Calculated properties

Hg4S2SeTe in I-42m, No. 121, bismuth on the tellurium site, sublattice concentration 1/4 by r2SCAN (remark: doubtful) → net μ_spin per cell 0.264 μ_B, largest atomic spin magnetic moment 0.070 μ_B
Al6BP7 in R3m, No. 160, neutral phosphorus-site vacancy (site 6 of 7), 42 atoms/cell by PBEsol (remark: doubtful: the moment doesn't fit the electron count, so bands are partly filled on this k-mesh) → net μ_spin per cell 0.858 μ_B, largest atomic spin magnetic moment 0.174 μ_B
MgCd6ZnSe8 in I-4m2, Sb substituting for Se (next to 3 Cd and 1 Mg), 1 in 16 by r²SCAN+rVV10 (remark: doubtful) → net μ_spin per cell 1 μ_B, largest atomic spin magnetic moment 0.323 μ_B
Sr3Bi2 in R-3c, neutral H interstitial, 30-atom cell by PBEsol → net μ_spin per cell 1 μ_B, largest atomic spin magnetic moment 0.246 μ_B
Mg3Zn4S2Se5 in R3m, No. 160, neutral zinc-site vacancy (site 1 of 4), 42 atoms/cell by r²SCAN+D3(BJ) (remark: doubtful: the moment doesn't fit the electron count, so bands are partly filled on this k-mesh) → net μ_spin per cell 1.75 μ_B, largest atomic spin magnetic moment 0.303 μ_B
Co2In3 in P-3m1, neutral Co vacancy, 30-atom cell by HSE06 (remark: doubtful) → net μ_spin per cell 15.61 μ_B
BaBr2F8 in I-4, O substituting for F (site 2 of 4), 1 in 32 by LDA → net μ_spin per cell 1 μ_B, largest atomic spin magnetic moment 0.452 μ_B
KTaO3 in C2/c, neutral Ta vacancy (4-fold site), 40-atom cell by r2SCAN (remark: doubtful) → net μ_spin per cell 1 μ_B
In3GaAl4N8 in Cm, No. 8, neutral nitrogen-site vacancy (site 8 of 8), 32 atoms/cell by r2SCAN (remark: doubtful: the moment doesn't fit the electron count, so bands are partly filled on this k-mesh) → net μ_spin per cell 0.562 μ_B, largest atomic spin magnetic moment 0.018 μ_B
KP2BiSe6 in P21, Ge substituting for Bi, 1 in 4 by r2SCAN → net μ_spin per cell 1 μ_B, largest atomic spin magnetic moment 0.173 μ_B
CuInTe2 in I-42d, No. 122, nickel on the indium site, sublattice concentration 1/8 by r2SCAN (remark: doubtful: the moment doesn't fit the electron count, so bands are partly filled on this k-mesh) → net μ_spin per cell 1.289 μ_B, largest atomic spin magnetic moment 0.874 μ_B
NaInGe2O6 pyroxene, neutral interstitial fluorine atom, 40 atoms/cell by r²SCAN+D3(BJ) → net μ_spin per cell 1 μ_B, largest atomic spin magnetic moment 0.723 μ_B
Sr4HgPb2 in R-3m, No. 166, scandium on the strontium site (7-fold site), sublattice concentration 1/16 by r²SCAN+rVV10 (remark: doubtful: the moment doesn't fit the electron count, so bands are partly filled on this k-mesh) → net μ_spin per cell 0.709 μ_B, largest atomic spin magnetic moment 0.158 μ_B
KNa2ScBr6 in R3, neutral Na vacancy (site 2 of 2), 40-atom cell by MVS → net μ_spin per cell 0.996 μ_B, largest atomic spin magnetic moment 0.097 μ_B
thortveitite-type Sc2Ge2O7 in C2/m, No. 12, lead on the scandium site, 25% Pb-doped by r2SCAN → net μ_spin per cell 0.969 μ_B, largest atomic spin magnetic moment 0.199 μ_B
Ga2S3, zinc on the gallium site (6-fold site) in a sheet, sublattice concentration 1/16 by HSE06 (remark: doubtful) → net μ_spin per cell 0.000 μ_B, largest atomic spin magnetic moment 0.000 μ_B
CsAlSe2 in Ama2, Si substituting for Al, 1 in 8 by PBEsol → net μ_spin per cell 1 μ_B, largest atomic spin magnetic moment 0.218 μ_B
BaPbF6 in R-3m, No. 166, oxygen on the fluorine site, 2.08% O-doped by r2SCAN → net μ_spin per cell 1 μ_B, largest atomic spin magnetic moment 0.904 μ_B
Sc5Al3N8 in P4mm, neutral Al vacancy (site 2 of 2), 32-atom cell by MS-B86bl (remark: doubtful: the moment doesn't fit the electron count, so bands are partly filled on this k-mesh) → net μ_spin per cell 1.125 μ_B, largest atomic spin magnetic moment 0.169 μ_B
NiHgF6 in R-3, No. 148, neutral interstitial lithium atom, 32 atoms/cell by PBEsol+U → net μ_spin per cell 1 μ_B, largest atomic spin magnetic moment 0.492 μ_B
InPO4 in I-4, No. 82, neutral phosphorus-site vacancy, 30 atoms/cell by LDA → net μ_spin per cell 1 μ_B, largest atomic spin magnetic moment 0.436 μ_B
PbBiO2F in P21/m, No. 11, indium on the lead site, sublattice concentration 1/6 by PBEsol → net μ_spin per cell 1 μ_B, largest atomic spin magnetic moment 0.142 μ_B
Ca2B2SiO7 in P-421m, Y substituting for Ca, 1 in 8 by PBEsol (remark: doubtful: the cell isn't fully relaxed) → net μ_spin per cell 0.939 μ_B, largest atomic spin magnetic moment 0.177 μ_B
Ba3NiSb2O9 in P-3m1, No. 164, neutral antimony-site vacancy, 30 atoms/cell by r2SCAN (remark: doubtful: the run may have ended in a false, metastable or unconverged electronic or spin state) → net μ_spin per cell 4.981 μ_B, largest atomic spin magnetic moment 1.898 μ_B
Hf2Zr2S3Se5 in P1, No. 1, neutral sulfur-site vacancy (site 3 of 3), 24 atoms/cell by TASK → net μ_spin per cell 1.987 μ_B, largest atomic spin magnetic moment 0.502 μ_B
Cr3GeC in Cmcm, Si substituting for Ge, 1 in 6 by HSEsol (remark: doubtful) → net μ_spin per cell 24.15 μ_B
K2MnSe2 in Ibam, No. 72, neutral interstitial hydrogen atom, 30 atoms/cell by PBEsol (remark: not the ground state) → net μ_spin per cell 29 μ_B
NaCaCoH6 in F-43m, No. 216, neutral sodium-site vacancy, 36 atoms/cell by PBEsol → net μ_spin per cell 1 μ_B, largest atomic spin magnetic moment 0.276 μ_B
InGaZnO4 in R3m, No. 160, strontium on the indium site, sublattice concentration 1/4 by r²SCAN+D4 → net μ_spin per cell 1 μ_B, largest atomic spin magnetic moment 0.078 μ_B
chalcopyrite CuAlSe2, ruthenium on the aluminum site, sublattice concentration 1/10 by PBEsol → net μ_spin per cell 1 μ_B, largest atomic spin magnetic moment 0.574 μ_B
double perovskite La2CoPtO6, neutral interstitial hydrogen atom, 40 atoms/cell by optB88-vdW → net μ_spin per cell 11 μ_B, largest atomic spin magnetic moment 2.287 μ_B
AlB4N5 in I-4, neutral N vacancy (3-fold site), 30-atom cell by rSCAN → net μ_spin per cell 1 μ_B, largest atomic spin magnetic moment 0.241 μ_B